## dissociation of adsorbed NH₃ into adsorbed NH₂ and H on Cl-precovered Mo(110) (5.3 Cl atoms per nm²), in-plane cell area 1.12 nm²
RPBE//rev-vdW-DF2 results
remark: not checked against measurements
reaction energy with each species adsorbed separately: -0.42 eV

## C–C bond cleavage in star-shaped C4* to give CCC* + C* on the Ru(0001) surface, star-C4: three bare carbon atoms around a fourth
optB88-vdW//rev-vdW-DF2 results
remark: not checked against measurements
reaction energy with each species adsorbed separately: -0.68 eV